formula; system; functional; m(AsCl) within the atomic spheres at t = 16.25 fs [Bohr magnetons]; m(AsCl) within the atomic spheres at t = 33.61 fs [Bohr magnetons]; m(AsCl) within the atomic spheres at t = 52.86 fs [Bohr magnetons]; m(AsCl) within the atomic spheres at t = 76.21 fs [Bohr magnetons]; m(AsCl) within the atomic spheres at t = 107.47 fs [Bohr magnetons]; m(AsCl) within the atomic spheres at t = 147.66 fs [Bohr magnetons]
initially clean GaAs(110) with 1.5 Cl atoms added per nm²; recoil ejection of AsCl from the surface, one run with AsCl recoiling as a unit at an initial 6.19 eV along the outward normal, bound to the surface by 3 As–Ga bonds, its As starting 1.99 Å below the uppermost atom, 1.35 nm² supercell at 0 K; r²SCAN molecular dynamics; 0.00; 0.00; 0.00; 0.00; 0.22; 0.74